Simulation summary

Within r²SCAN on HSE06 geometries, a Fe dopant on a Sn site in rutile SnO$_{2}$ (P4$_{2}$/mnm, No. 136) (charge 0, spin 2, about D2h symmetry, nucleus: Sn with 6 O at 2.05 to 2.12 Å, 3.7 Å from the atom with the most spin, mean of 4 alike) is found to have a net spin on the atom (in its Voronoi cell) of 0.002 electrons.

Within DD-PBE0 on HSE06 geometries, a complex of F at an interstitial site and a B dopant on a C site in 4H-SiC (4H polytype, charge +1, spin 1/2, on the quasi-cubic site of C, about Cs symmetry, nucleus: Si with 1 F at 1.68 Å and 3 C at 1.82 to 1.84 Å, 2.96 Å from the atom with the most spin) is found to have a net spin on the atom (in its Voronoi cell) of 0.004 electrons.